Calculated properties

Task: estimate the HSE06 result for TiRh₂Li (P4/mmm, tetragonal) (on the lattice of TiRh2Zn).
Answer: density of states within about 0.2 eV of the Fermi level 0.345 states/eV per atom and mean Fermi velocity 6.789 10⁵ m/s

Task: estimate the PET-MAD-S 1.6+D3(BJ) (machine-learned potential) result for BiAs₂PS₆ (Pm, monoclinic).
Answer: volume 22.4 Å³ per atom